trigonal tellurium, Ni at an interstitial site (Niᵢ) by r²SCAN+rVV10 => nearest-neighbour Ni–Te distance, charge state +1 2.53 angstrom